Calculated properties

a mean-field microkinetic model on optB88-vdW//rev-vdW-DF2 (worse than guessing on published processes) gives thermal Ni ALD on Ni(111) with Ni(iPr-dad)2 as the precursor and NH$_{3}$ as the co-reactant (doses: 10 Pa for 2 s then 100 Pa for 10 s, with 5 s purges, iPr-dad: 1,4-diisopropyl-1,4-diazabutadiene) (remark: this model missed its lab check; the model has no sink for the precursor's carbon, so any that stays limits growth; no sign that the precursor is stable; saturation is unsure, as dense layers rebuild the surface) an upper edge of the ALD window within the scanned range of 50 to 400 °C of 400 °C.
a mean-field microkinetic model on RPBE//rev-vdW-DF2 (worse than guessing on published processes) predicts that thermal ALD of Rh on Rh(111) from Rh(Me-amd)(CO)2, then chd (doses: 10 Pa for 2 s then 100 Pa for 10 s, with 5 s purges, Me-amd: N,N'-dimethylacetamidinate, chd: 1,3-cyclohexadiene) (remark: this model missed its lab check; the model has no sink for the precursor's carbon, so any that stays limits growth; no sign that the precursor is stable; near this end, growth that counts as self-limited may still rise with the dose) has an upper edge of the ALD window within the scanned range of 50 to 400 °C of 150 °C.
a mean-field microkinetic model on optB88-vdW//rev-vdW-DF2 (worse than guessing on published processes) predicts that thermal Ru ALD (precursor: Ru(acac)2(CO)$_{2}$, reactant: O$_{2}$, substrate: Ru(10$\bar{1}$1)) (doses: 10 Pa for 2 s then 100 Pa for 10 s, with 5 s purges, acac: acetylacetonate) (remark: this model missed its lab check; the precursor already loosens a ligand as it lands; the model has no sink for the precursor's carbon, so any that stays limits growth; no sign that the precursor is stable; saturation is unsure, as dense layers rebuild the surface) has an upper edge of the ALD window within the scanned range of 50 to 400 °C of 400 °C.